Simulation summary

With DFT (LDA), we obtain for the point defect Ca$_\text{Sr}$ in SrRh$_2$B$_2$N (I4/mmm) (1 out of 5) (remark: doubtful: it includes the strain energy of another functional's geometry) a substitution energy of -0.2 eV.

Calculations on Lu substituting for Sc (15-fold site) in Sc5Si3 (P63/mcm) (1 in 30) with DFT-PBEsol yield a substitution energy of 0.1 eV.

Calculations on AgSn(100) (I4/m) (10.6 Å thick film) with DFT (LDA) yield a work function Φ of 4.4 eV.

With DFT-r2SCAN, we obtain for the point defect P$_\text{Se}$ (site 4 of 4) in Cu$_6$Zn$_3$Sn$_3$S$_8$Se$_4$ (Cm) (x_P = 12.5%) an a-axis lattice constant of 7.785 Å, a lattice constant b of 7.705 Å, a lattice parameter c of 17.04 Å, a mean distance between the dopant and its 4 nearest neighbours of 2.315 Å and a per-atom volume change ΔV/V$_0$ of -0.530 %.

With DFT-PBEsol, we obtain for Ba$_2$HgAsBi (Cmc2$_1$) a volume per atom of 34 Å3/atom.

Calculations on the neutral point defect Cu$_\text{Si}$ in Zr$_2$Cu$_2$GeSiSb$_2$ (P$\bar{4}$m2) (32-atom host supercell) with r2SCAN+D3(BJ) yield an average DOS within approximately ±0.4 eV of the Fermi level of 0.259 states/eV per atom.

With DFT-r2SCAN, we obtain for Pd7GaAs2 (I4/mmm) an average DOS within approximately ±0.4 eV of the Fermi level of 0.359 states/eV per atom.

With EAM (force field), we obtain for AgCu$_2$(11$\bar{2}$0) (P$\bar{3}$m1) (6.7 Å thick film) a surface energy γ of 1.2 J m-2.

Calculations on the point defect Cd$_\text{Ag}$ in Mg$_{13}$Ag$_2$ (P$\bar{1}$) (1 out of 6) with DFT-PBEsol (remark: doubtful: the k-mesh, or the interpolation on it, may be too coarse) yield a substitution energy of 0.2 eV.

With DFT-PBEsol, we obtain for Ba$_2$IrGaN (P4/mmm) a bulk modulus B$_0$ of 66 GPa.

Calculations on S substituting for C (next to 6 Ti) in HfTi4C2N3 (R3m) (1 in 8) with rMS-RPBEl yield an average DOS within approximately ±0.4 eV of the Fermi level of 0.331 states/eV per atom.

With DFT-r2SCAN, we obtain for the (100) surface of Ta3W2Mo3 (Immm) (4.8 Å film) a mean nearest-neighbour distance of 2.577 Å, a slab thickness d between the centres of the outermost atoms of 2.972 Å and a minimum interatomic distance of 2.491 Å.